DFT results

1. NiSb2 [Pnnm], -0.8% biaxial strain in the (010) plane: PET-MAD-S 1.6 (machine-learned potential) strain-induced change in total energy 1.407 meV/atom, half-trace of the in-plane stress tensor (compression negative) -1.311 GPa